Calculated properties

Be/Si co-doped zinc-blende GaN (4.17% Be and 4.17% Si, as fractions of cation sites), zero stress, one Ga₄₄Be₂Si₂N₄₈ special quasirandom structure (SQS)
functional: HSE06 on r2SCAN+rVV10 geometries
remark: this method missed its lab check
computed VBM–CBM gap (counting any defect levels): 3.14 eV

a-InGaZnO (In:Ga:Zn = 10:1:1), O atom (bonded to 2 In, 1 Ga and 1 Zn at 1.87 to 2.55 Å), quenched, defect-free, sample ID 7
functional: r2SCAN with semicore states
remark: such values missed their lab check; a learned potential made the glass
¹⁷O QCC (C_Q): -1.63 MHz